* amorphous InGaZnO4 (cooled at 3 K/ps), O atom (bonded to 1 In and 2 Ga at 1.86 to 2.13 Å), defect-free, quenched sample 7: LAK on r2SCAN geometries (remark: such values missed their lab check; a learned potential made the glass) C_Q(¹⁷O) 5.46 MHz